First-principles data

Compound & Symmetry & Case & Method & Remark & Defect formation energy [eV] \\
\hline
titanium iridium oxide TiIrO$_{4}$ & Cmmm & neutral point defect H$_{\mathrm{i}}$, 24-site supercell, all Δμ = 0 relative to the elemental phases & SCAN & doubtful: it includes the strain energy of another functional's geometry & -0.42 \\
HfSiSe & P4/nmm & neutral point defect H$_{\mathrm{i}}$, 24-site supercell, all Δμ = 0 relative to the elemental phases & optB88-vdW & doubtful: it includes the strain energy of another functional's geometry & 0.86 \\
ordered Ge$_{1.5}$Si$_{1.5}$N$_{4}$ & P$\bar{6}$ & neutral point defect Si$_{\mathrm{Ge}}$, 28-site supercell, all Δμ = 0 relative to the elemental phases & SevenNet-l3i5 (machine-learned potential) & - & -2.44 \\
ordered Mg$_{0.2}$Zn$_{0.8}$O & Cm & neutral point defect V$_{\mathrm{O}}$ (site 3 of 5), 30-site supercell, all Δμ = 0 relative to the elemental phases & PBE & doubtful: it includes the strain energy of another functional's geometry & 3.65 \\